[r2SCAN meta-GGA] H2MnPCO6 (space group C2/m), point defect Ni_{Mn}, 1/4 substitution: net spin magnetisation per cell = 17 μ_B, largest single-site spin moment (m_max) = 4.488 μ_B
[r2SCAN meta-GGA] scandium(III) sulfide (Sc2S3) (space group Fddd), (1 0 0)-oriented surface, thickness t = 3.7 Å: specific surface energy = 0.86 J/m²
[DFT-LDA] Al2MoTi3 (space group P-3m1): near-Fermi-level density of states (DOS, window half-width ≈ 0.2 eV) = 0.455 states/eV per atom
[r2SCAN meta-GGA] MgKSbBr2Cl4 (space group C2) (remark: doubtful): direction-averaged hole mass mh (harmonic mean) = 2.836 m₀